Simulation summary

## amorphous SiO2 with 4.1 OH per nm², reaction O-H* + AlEt3 → O-AlEt2* + C2H6 (AlEt3 = triethylaluminium), 1.45 nm² cell, gas at 10 Pa
transition-state theory on optB88-vdW//r2SCAN+rVV10 results
remark: not checked against measurements; one patch of a glass that a learned potential made; the slab has a lower form
log10(k_des/s⁻¹) of the gaseous product at 250 °C: 12.7

## amorphous Si3N4 surface with 4.3 NH2 nm⁻² and 4.3 NH nm⁻², reaction N-H* + Ru(EtCp)2 → N-Ru(EtCp)* + EtCpH (Ru(EtCp)2 = bis(ethylcyclopentadienyl)ruthenium) at a full inhibitor layer of benzotriazole (bound by benzotriazole + NH2* → C6H4N3* + NH3; 3.4 per nm²), less one molecule per cell,, surface cell area 1.16 nm², p = 10 Pa
transition-state theory on r2SCAN+rVV10 results
remark: not checked against measurements; its edge-sharing tetrahedra may be unusually reactive; one patch of a glass that a learned potential made; the slab has a lower form; with estimated vibrations
log10(k_des/s⁻¹) of the gaseous product at 250 °C: 11.0
log10 of the reactive sticking coefficient at 250 °C: -23.7